Task: estimate the vdW-DF-C09 result for the Cu1 Rh5 (110) surface in C2/m, #12 (10.2 Å thin film).
Answer: density of states within about 0.2 eV of the Fermi energy 1.734 states/eV per atom

Q: What does r2SCAN give for Au3 B4 Pt1 in C222, #21?
A: The ΔEf is 0.34 eV atom⁻¹.

Q: What does HSE12 give for a Fe_Bi center in Bi2 S6 Ta3 in P6₃/mcm, #193 (1-in-8 replacement)?
A: The density of states within about 0.4 eV of the Fermi energy is 0.237 states/eV per atom, the spin polarization near the Fermi level is 12.85 %, the cell spin magnetic moment is 1.294 μ_B and the max. atomic spin moment ms is 2.561 μ_B.

Task: estimate the PBEsol result for TaRhZn2 in Cmm2.
Answer: volume per atom 14.6 Å³/atom

Task: estimate the HSE06 result for the La1 Mn1 O6 Sb1 (11-20) surface in P312, #149 (7.7 Å thin film).
Answer: ionization potential (IP) 7.45 eV

Task: estimate the r2SCAN result for a neutral V_Li center in Ba1 Li1 P1 in P-6m2, #187 (simulation box of 54 atoms).
Answer: average outward movement of the atoms coordinating the defect site 0.166 Å and maximum displacement of a host atom from its unrelaxed position 0.166 Å

Task: estimate the HISS result for InSb3S2Te4 in P1.
Answer: electron band mass 0.28 m_e

Task: estimate the r2SCAN+rVV10 result for the Co4 Ga1 Mn3 (100) surface in I4/mmm, #139 (4.0 Å thin film).
Answer: magnetization M 2.38 μ_B/atom

Task: estimate the r2SCAN+SOC result for Ca2YZn3 in P4/mmm (remark: doubtful: it includes the strain energy of another functional's geometry).
Answer: ΔEf -0.29 eV atom⁻¹

Q: What does HSE06 give for a (110) surface slab of Cr3 V5 (about 8 Å thick, with molybdenum in place of the outermost chromium)?
A: The computed Eg is 0.00 eV.

Task: estimate the r2SCAN result for the Cd2 Hg1 Mg1 Te4 (11-20) surface in R3m, #160 (6.9 Å thin film).
Answer: computed minimum direct energy gap 1.789 eV

Task: estimate the LDA result for SrMgSn in Pnma (remark: doubtful: it includes the strain energy of another functional's geometry).
Answer: ΔEf -0.63 eV atom⁻¹

Task: estimate the r2SCAN+D3(BJ)-ATM result for the Cu1 Ru3 Ta2 Ti2 (11-20) surface in R3m, #160 (4.4 Å thin film).
Answer: density of states within about 0.2 eV of the Fermi energy 0.937 states/eV per atom

Q: What does PBEsol give for the Al1 Ru4 Ta3 (11-20) surface in R-3m, #166 (10.9 Å thin film)?
A: The density of states within about 0.2 eV of the Fermi energy is 0.556 states/eV per atom.

Task: estimate the r2SCAN result for Ca2 Mg1 Zn3 in P6₃/mmc, #194.
Answer: lattice parameter a 5.725 Å and c-axis lattice parameter 9.104 Å

Task: estimate the LDA result for a neutral V_Cd center (next to 1 Se and 3 Te) in Cd4 Hg1 Se1 Te4 in Cm, #8 (30-atom cell, μi = μi(pure element)) (remark: doubtful: it includes the strain energy of another functional's geometry).
Answer: ΔEf 2.67 eV

Q: What does r2SCAN+rVV10 give for a Pt_Ta center in S2 Ta1 in R-3m, #166 (with 25% platinum)?
A: The density of states within about 0.4 eV of the Fermi energy is 0.380 states/eV per atom.

Task: estimate the r2SCAN result for Mo2 S6 Te2 W1 Zr1 in Cm, #8.
Answer: density of states within about 0.4 eV of the Fermi energy 0.409 states/eV per atom

Task: estimate the HSE06 result for Al3 Ge1 Mn3 Si2 in Fmm2, #42 (remark: doubtful: it includes the strain energy of another functional's geometry).
Answer: mixing energy relative to MnAlSi and MnAlGe in the I4mm structure 8.149 meV/atom

Task: estimate the N12 result for a neutral Mg_S center in kononovite (NaMgSO₄F) (simulation box of 32 atoms).
Answer: cell spin magnetic moment 1.999 μ_B, max. atomic spin moment ms 0.624 μ_B and median photon energy of the optical transitions 9.531 eV

Task: estimate the PBEsol result for a neutral V_Co center (14-fold site) in Al1 Co1 Fe1 in P3m1, #156 (36-atom cell, μi = μi(pure element)).
Answer: ΔEf 1.59 eV

Q: What does HSE06 give for Al1 Cu1 Nb1 Ni1 in F-43m, #216?
A: The density of states within about 0.2 eV of the Fermi energy is 0.385 states/eV per atom and the ⟨vF⟩ is 5.457 10⁵ m/s.

Q: What does r2SCAN give for the Mo3 Nb1 Ti2 (010) surface in Amm2, #38 (6.5 Å thin film)?
A: The work function φ is 4.47 eV.

Task: estimate the HSE06 result for the Al2 Fe1 Mn1 (110) surface in Cmcm, #63 (12.2 Å thin film) (remark: doubtful: it includes the strain energy of another functional's geometry).
Answer: γ_surf 1.21 J m-2